Simulation summary

Formula  Space group  Case  Method  Remark  Integrated spin density summed over all Mg sites [electrons]  Integrated spin density summed over all O sites [electrons]  Integrated spin density summed over all Ti sites [electrons]  Integrated spin density summed over all Zr sites [electrons]
monoclinic zirconia  P2_1/c  nearest-neighbor Mg_Zr–Ti_Zr pair, spin-1/2 center with charge -1 and roughly C1 symmetry  PBEsol on HSE06 geometries  this charge is never the stable one  0.00  1.04  0.00  -0.04